Computed values

formula	case	method	remark	thermodynamic energy threshold E_thr at 0 K [eV]
gas-phase dissociative ionization e⁻ + Cp → C5H4⁺ (SMILES [C]1C=CC=C1) + H + 2 e⁻	parent molecule: cyclopentadienyl radical	r2SCAN-D4//ωB97X-D3(BJ)	not checked against measurements	13.07